[HSE06+D3(BJ)] Al4TeSe3At4 (P1, #1): formation energy = -0.82 eV atom⁻¹
[HSE06] NbPd3Zn2 (P4/mmm) (remark: doubtful: it includes the strain energy of another functional's geometry): formation energy = -0.61 eV atom⁻¹
[PET-OMAD-S (machine-learned potential)] VWTaRu (F-43m): formation energy = -0.07 eV atom⁻¹
[LDA] Cu2MoBr6 (R-3, #148) (remark: doubtful: it includes the strain energy of another functional's geometry): formation energy = -0.66 eV atom⁻¹
[MACE-MPA-0 (machine-learned potential)] Cs2Cd2OSe2 (C2/m, #12): formation energy = -1.07 eV atom⁻¹
[PBEsol] Na3H2F (I4/mmm, #139): formation energy = -1.04 eV atom⁻¹
[BLYP+D3(BJ)] GaAlNP (R3m): formation energy = -0.61 eV atom⁻¹
[WC] Sr2CuO2Cl (R-3m, #166) (remark: doubtful: it includes the strain energy of another functional's geometry): formation energy = -2.20 eV atom⁻¹